{"formula": "MnIn2AlSe6", "sg": "C2/c", "xc": "HSE", "calculated lowest direct bandgap [eV]": 0.40}
{"formula": "BaSrMgAsP", "sg": "Cmc2₁", "xc": "r2SCAN+rVV10", "magnitude of the Sr quadrupole coupling constant [MHz]": 32.0, "position of the highest-frequency peak in the strontium NQR spectrum [MHz]": 5.29, "Mg-site Vzz [×10²¹ V/m²]": -1.06, "Mg quadrupolar asymmetry parameter ηQ": 0.52, "magnitude of the Mg quadrupole coupling constant [MHz]": 5.08, "position of the highest-frequency peak in the magnesium NQR spectrum [MHz]": 1.46}